Computed values

Task: estimate the r²SCAN result for a self-supporting film (orientation (100), thickness 0.72 nm) of Cu (Fm-3m) (thickness: 4 atomic layers, top-side adsorbate: ordered N at 7.8 atoms/nm², temperature: 300 K, transport direction: [011], partitioning: atomic-sphere projection) (remark: the adsorbed layer is unstable against desorbing as molecules).
Answer: ballistic conductance projected onto the N adsorbate, normalized to the total 6.4 %, relative contribution of atomic layer 1 from the top to the ballistic conductance 16.4 %, relative contribution of atomic layer 2 from the top to the ballistic conductance 20.9 %, relative contribution of atomic layer 3 from the top to the ballistic conductance 27.6 % and relative contribution of atomic layer 4 from the top to the ballistic conductance 28.6 %

Task: estimate the r²SCAN result for a self-supporting film (orientation (100), thickness 1.1 nm) of Mo (Im-3m) (7 atomic layers thick, [001] transport at 300 K, states projected onto atom-centered spheres) (remark: magnetic here, unlike the bulk, perhaps spuriously; functionals differ widely on its moments).
Answer: relative contribution of atomic layer 1 from the top to the ballistic conductance 27.0 %, relative contribution of atomic layer 2 from the top to the ballistic conductance 6.8 %, relative contribution of atomic layer 3 from the top to the ballistic conductance 12.9 % and relative contribution of atomic layer 4 from the top to the ballistic conductance 6.7 %

Q: What does r²SCAN give for a self-supporting film (orientation (111), thickness 3.01 nm) of AlRu (Pm-3m) (conduction along [10-1] at 300 K, decomposed by atomic-sphere projection, 35 layers of atoms, each face ending in aluminum)?
A: The proportion of the total ballistic conductance G_bal in atomic plane 1 from the top (a plane of aluminum) is 0.7 %, the proportion of the total ballistic conductance G_bal in atomic plane 2 from the top (a plane of ruthenium) is 6.5 %, the proportion of the total ballistic conductance G_bal in atomic plane 3 from the top (a plane of aluminum) is 0.2 %, the proportion of the total ballistic conductance G_bal in atomic plane 4 from the top (a plane of ruthenium) is 4.6 %, the proportion of the total ballistic conductance G_bal in atomic plane 5 from the top (a plane of aluminum) is 0.2 % and the proportion of the total ballistic conductance G_bal in atomic plane 6 from the top (a plane of ruthenium) is 5.1 %.

Task: estimate the r²SCAN result for a self-supporting film (orientation (110), thickness 1.09 nm) of Ir (Fm-3m) (thickness: 8 atomic layers, top-side adsorbate: ordered Cl at 9.5 atoms/nm², temperature: 300 K, transport direction: [1-10], partitioning: atomic-sphere projection) (remark: magnetic here, unlike the bulk, perhaps spuriously; functionals differ widely on its moments; the adsorbed atoms are so close that they probably repel and overlap).
Answer: relative contribution of atomic layer 6 from the top to the ballistic conductance 9.1 %, relative contribution of atomic layer 7 from the top to the ballistic conductance 13.0 % and relative contribution of atomic layer 8 from the top to the ballistic conductance 15.6 %

Task: estimate the r²SCAN result for a self-supporting film (orientation (100), thickness 1.79 nm) of NiSi (Pnma) (28-atomic-layer slab, Si-terminated on both sides, unrelaxed spacing of 0.87 Å to the subsurface Ni layer, T = 300 K, transport along [010], projected onto atomic spheres).
Answer: proportion of the total ballistic conductance G_bal in atomic plane 7 from the top (a plane of nickel) 5.5 %, proportion of the total ballistic conductance G_bal in atomic plane 8 from the top (a plane of silicon) 1.0 %, proportion of the total ballistic conductance G_bal in atomic plane 9 from the top (a plane of silicon) 1.2 %, proportion of the total ballistic conductance G_bal in atomic plane 10 from the top (a plane of nickel) 4.9 %, proportion of the total ballistic conductance G_bal in atomic plane 11 from the top (a plane of nickel) 4.6 % and proportion of the total ballistic conductance G_bal in atomic plane 12 from the top (a plane of silicon) 1.1 %